DFT results

At the DFT-r2SCAN level, Al2SbBi [P-4m2] shows a Voigt–Reuss–Hill shear modulus of 29.40 GPa, a Young's modulus E in the Hill approximation of 73.83 GPa, an elastic stiffness c11 of 95.12 GPa, an elastic stiffness c12 of 19.35 GPa and an elastic stiffness c13 of 36.60 GPa.
At the MACE-MPA-0 (machine-learned potential) level, NbMnPd6 [P4/mmm] shows a Voigt–Reuss–Hill shear modulus of 86.14 GPa, a Young's modulus E in the Hill approximation of 222.6 GPa, an elastic stiffness c11 of 306.0 GPa, an elastic stiffness c12 of 91.02 GPa, an elastic stiffness c13 of 137.4 GPa and an elastic stiffness c33 of 263.8 GPa.
At the MACE-MPA-0 (machine-learned potential) level, CrRu3 [Pm-3m] (at the lattice parameters of CrCo3) shows a Voigt–Reuss–Hill shear modulus of 257.6 GPa, a Young's modulus E in the Hill approximation of 697.1 GPa, an elastic stiffness c11 of 1044 GPa, an elastic stiffness c12 of 665.8 GPa, an elastic stiffness c44 of 316.8 GPa and a Hill-averaged Poisson ratio of 0.353.
According to MACE-MPA-0 (machine-learned potential), TiCo3Al2 [P4/mmm] has a Voigt–Reuss–Hill shear modulus of 87.44 GPa, a Young's modulus E in the Hill approximation of 224.5 GPa, an elastic stiffness c11 of 236.9 GPa, an elastic stiffness c12 of 143.3 GPa, an elastic stiffness c13 of 129.2 GPa and an elastic stiffness c33 of 282.3 GPa.
At the PET-MAD-S 1.6 (machine-learned potential) level, Pb3CdS4 [Pmn2_1] shows a Voigt–Reuss–Hill shear modulus of 23.02 GPa, a Young's modulus E in the Hill approximation of 58.98 GPa, a Hill-averaged Poisson ratio of 0.281, a longitudinal sound speed in the polycrystalline material of 3.280 km/s, an isotropic aggregate VS of 1.810 km/s and a Debye temperature from elastic constants of 204.1 K.
According to DFT-r2SCAN, ZrPtSi [P-62m] has a Voigt–Reuss–Hill shear modulus of 86.92 GPa, a Young's modulus E in the Hill approximation of 226.6 GPa, an elastic stiffness c11 of 300.3 GPa, an elastic stiffness c12 of 144.2 GPa, an elastic stiffness c13 of 136.1 GPa and an elastic stiffness c33 of 297.4 GPa.
At the EAM (force field) level, PtAgCuAl [Pmmm] (remark: doubtful: it relaxed to a cell whose proportions differ from the given one's by over 8%) shows a Voigt–Reuss–Hill shear modulus of 52.49 GPa, a Young's modulus E in the Hill approximation of 140.2 GPa, a Hill-averaged Poisson ratio of 0.336, a longitudinal sound speed in the polycrystalline material of 4.357 km/s, an isotropic aggregate VS of 2.167 km/s and a Debye temperature from elastic constants of 296.1 K.
According to SevenNet-0 (machine-learned potential), Sc6Sn2S [P-3m1] has a Voigt–Reuss–Hill shear modulus of 13.49 GPa, a Young's modulus E in the Hill approximation of 38.24 GPa, an elastic stiffness c11 of 100.9 GPa, an elastic stiffness c12 of 63.47 GPa, an elastic stiffness c13 of 66.91 GPa and an elastic stiffness c33 of 96.01 GPa.
At the PET-OMat-S+D3(BJ) (machine-learned potential) level, LuHI2 [P6_3/mmc] shows a Voigt–Reuss–Hill shear modulus of 17.05 GPa, a Young's modulus E in the Hill approximation of 43.73 GPa, an elastic stiffness c11 of 95.30 GPa, an elastic stiffness c12 of 27.96 GPa, an elastic stiffness c13 of 11.44 GPa and an elastic stiffness c33 of 40.75 GPa.
According to DFT-r2SCAN, ordered Cd0.25Zn0.75Se [I-42m] has a Voigt–Reuss–Hill shear modulus of 25.66 GPa, a Young's modulus E in the Hill approximation of 67.64 GPa, an elastic stiffness c11 of 83.31 GPa, an elastic stiffness c12 of 51.48 GPa and an elastic stiffness c13 of 51.46 GPa.
At the PET-OMat-S (machine-learned potential) level, Ba2MgAg3Sn4 [P-4m2] shows a Voigt–Reuss–Hill shear modulus of 18.93 GPa, a Young's modulus E in the Hill approximation of 49.99 GPa, an elastic stiffness c11 of 71.78 GPa, an elastic stiffness c12 of 25.43 GPa, an elastic stiffness c13 of 39.57 GPa and an elastic stiffness c33 of 64.57 GPa.
At the PET-OMAD-S (machine-learned potential) level, Li2AlGaSe2Te2 [P1] shows a Voigt–Reuss–Hill shear modulus of 12.49 GPa, a Young's modulus E in the Hill approximation of 33.05 GPa, a Hill-averaged Poisson ratio of 0.323, a longitudinal sound speed in the polycrystalline material of 3.373 km/s, an isotropic aggregate VS of 1.726 km/s and a Debye temperature from elastic constants of 194.5 K.
At the MACE-MPA-0 (machine-learned potential) level, Co3Ni3Sn2 [Pm] shows a Voigt–Reuss–Hill shear modulus of 56.56 GPa, a Young's modulus E in the Hill approximation of 152.1 GPa, a Hill-averaged Poisson ratio of 0.345, a longitudinal sound speed in the polycrystalline material of 5.037 km/s, an isotropic aggregate VS of 2.450 km/s and a Debye temperature from elastic constants of 348.5 K.
At the SevenNet-l3i5 (machine-learned potential) level, CaAgF4 [I4/mcm] shows a Voigt–Reuss–Hill shear modulus of 26.49 GPa, a Young's modulus E in the Hill approximation of 70.29 GPa, an elastic stiffness c11 of 98.71 GPa, an elastic stiffness c12 of 48.30 GPa, an elastic stiffness c13 of 49.16 GPa and an elastic stiffness c33 of 121.2 GPa.
At the PET-OMat-S (machine-learned potential) level, VO2 [Fm-3m] shows a Voigt–Reuss–Hill shear modulus of 131.6 GPa, a Young's modulus E in the Hill approximation of 338.2 GPa, an elastic stiffness c11 of 599.5 GPa, an elastic stiffness c12 of 94.27 GPa, an elastic stiffness c44 of 82.33 GPa and a Hill-averaged Poisson ratio of 0.285.
At the PET-MAD-S 1.6 (machine-learned potential) level, AgPbSeF [P4/nmm] shows a Voigt–Reuss–Hill shear modulus of 20.53 GPa, a Young's modulus E in the Hill approximation of 55.22 GPa, an elastic stiffness c11 of 94.20 GPa, an elastic stiffness c12 of 47.86 GPa, an elastic stiffness c13 of 46.98 GPa and an elastic stiffness c33 of 69.39 GPa.
At the PET-OMat-S (machine-learned potential) level, MnFeCoNi5 [P4/mmm] shows a Voigt–Reuss–Hill shear modulus of 91.95 GPa, a Young's modulus E in the Hill approximation of 235.7 GPa, an elastic stiffness c11 of 242.4 GPa, an elastic stiffness c12 of 149.8 GPa, an elastic stiffness c13 of 143.3 GPa and an elastic stiffness c33 of 263.4 GPa.
At the PET-OMat-S (machine-learned potential) level, Ir2AlB [Cmcm] shows a Voigt–Reuss–Hill shear modulus of 104.5 GPa, a Young's modulus E in the Hill approximation of 275.2 GPa, a Hill-averaged Poisson ratio of 0.317, a longitudinal sound speed in the polycrystalline material of 5.252 km/s, an isotropic aggregate VS of 2.717 km/s and a Debye temperature from elastic constants of 391.4 K.
According to PET-OMat-S (machine-learned potential), Au2AgCo2Zn2 [C2/m] has a Voigt–Reuss–Hill shear modulus of 25.95 GPa, a Young's modulus E in the Hill approximation of 72.53 GPa, a Hill-averaged Poisson ratio of 0.398, a longitudinal sound speed in the polycrystalline material of 3.561 km/s, an isotropic aggregate VS of 1.469 km/s and a Debye temperature from elastic constants of 201.6 K.
According to MACE-MPA-0+D3(BJ) (machine-learned potential), LiTaSe3 [Pnma] (remark: doubtful: it relaxed to a cell whose proportions differ from the given one's by over 8%) has a Voigt–Reuss–Hill shear modulus of 23.75 GPa, a Young's modulus E in the Hill approximation of 59.46 GPa, a Hill-averaged Poisson ratio of 0.252, a longitudinal sound speed in the polycrystalline material of 3.188 km/s, an isotropic aggregate VS of 1.837 km/s and a Debye temperature from elastic constants of 223.6 K.
According to EAM (force field), Cu5Al3 [P3m1] has a Voigt–Reuss–Hill shear modulus of 20.16 GPa, a Young's modulus E in the Hill approximation of 55.78 GPa, an elastic stiffness c11 of 106.0 GPa, an elastic stiffness c12 of 75.93 GPa, an elastic stiffness c13 of 56.65 GPa and an elastic stiffness c33 of 130.1 GPa.
According to EAM (force field), Co4Fe [R-3m] has a Voigt–Reuss–Hill shear modulus of 52.62 GPa, a Young's modulus E in the Hill approximation of 142.7 GPa, an elastic stiffness c11 of 273.5 GPa, an elastic stiffness c12 of 125.4 GPa, an elastic stiffness c13 of 96.95 GPa and an elastic stiffness c33 of 296.0 GPa.
According to PET-OMat-S (machine-learned potential), Hf2CrSi2 [C2/m] has a Voigt–Reuss–Hill shear modulus of 76.42 GPa, a Young's modulus E in the Hill approximation of 196.2 GPa, a Hill-averaged Poisson ratio of 0.284, a longitudinal sound speed in the polycrystalline material of 5.169 km/s, an isotropic aggregate VS of 2.839 km/s and a Debye temperature from elastic constants of 371.6 K.
At the DFT-PBEsol level, Zn2SeO [P-4m2] shows a Voigt–Reuss–Hill shear modulus of 31.07 GPa, a Young's modulus E in the Hill approximation of 83.97 GPa, an elastic stiffness c11 of 158.3 GPa, an elastic stiffness c12 of 70.05 GPa and an elastic stiffness c13 of 79.09 GPa.
According to MACE-MPA-0 (machine-learned potential), FeZn2 [Pnma] has a Voigt–Reuss–Hill shear modulus of 39.50 GPa, a Young's modulus E in the Hill approximation of 106.0 GPa, a Hill-averaged Poisson ratio of 0.341, a longitudinal sound speed in the polycrystalline material of 4.593 km/s, an isotropic aggregate VS of 2.254 km/s and a Debye temperature from elastic constants of 318.2 K.
According to PET-OMAD-S (machine-learned potential), Au2CuSn4 [R-3m] (at the lattice parameters of Au2AgSn4) has a Voigt–Reuss–Hill shear modulus of 16.74 GPa, a Young's modulus E in the Hill approximation of 45.76 GPa, an elastic stiffness c11 of 78.39 GPa, an elastic stiffness c12 of 44.29 GPa, an elastic stiffness c13 of 46.09 GPa and an elastic stiffness c33 of 85.30 GPa.
According to PET-MAD-S 1.6 (machine-learned potential), MgHg2SSe2 [Cmc2_1] has a Voigt–Reuss–Hill shear modulus of 14.12 GPa, a Young's modulus E in the Hill approximation of 38.68 GPa, a Hill-averaged Poisson ratio of 0.369, a longitudinal sound speed in the polycrystalline material of 3.306 km/s, an isotropic aggregate VS of 1.504 km/s and a Debye temperature from elastic constants of 167.7 K.
At the PET-OMat-S (machine-learned potential) level, CaIrAu [Imma] shows a Voigt–Reuss–Hill shear modulus of 47.74 GPa, a Young's modulus E in the Hill approximation of 125.6 GPa, a Hill-averaged Poisson ratio of 0.316, a longitudinal sound speed in the polycrystalline material of 3.826 km/s, an isotropic aggregate VS of 1.985 km/s and a Debye temperature from elastic constants of 245.3 K.
According to PET-OMAD-S (machine-learned potential), Pb3Sn2S3Te2 [R3m] has a Voigt–Reuss–Hill shear modulus of 22.70 GPa, a Young's modulus E in the Hill approximation of 58.74 GPa, a Hill-averaged Poisson ratio of 0.294, a longitudinal sound speed in the polycrystalline material of 3.276 km/s, an isotropic aggregate VS of 1.770 km/s and a Debye temperature from elastic constants of 194.3 K.
According to DFT-PBEsol, BaB6 [Pm-3m] has a Voigt–Reuss–Hill shear modulus of 134.0 GPa, a Young's modulus E in the Hill approximation of 310.2 GPa, an elastic stiffness c11 of 398.1 GPa, an elastic stiffness c12 of 27.50 GPa, an elastic stiffness c44 of 107.6 GPa and a Hill-averaged Poisson ratio of 0.158. Experiment gives BaB6 (Pm-3m) a Young's modulus of 385 GPa (CaB6 type).
At the DFT-r2SCAN level, In4SiC4 [P6_3mc] shows a Voigt–Reuss–Hill shear modulus of 62.17 GPa, a Young's modulus E in the Hill approximation of 157.6 GPa, an elastic stiffness c11 of 219.0 GPa, an elastic stiffness c12 of 101.1 GPa, an elastic stiffness c13 of 54.19 GPa and an elastic stiffness c33 of 177.9 GPa.
At the EAM (force field) level, Co2Cu5Ni5 [C2/m] shows a Voigt–Reuss–Hill shear modulus of 72.72 GPa, a Young's modulus E in the Hill approximation of 188.8 GPa, a Hill-averaged Poisson ratio of 0.298, a longitudinal sound speed in the polycrystalline material of 5.320 km/s, an isotropic aggregate VS of 2.854 km/s and a Debye temperature from elastic constants of 422.8 K.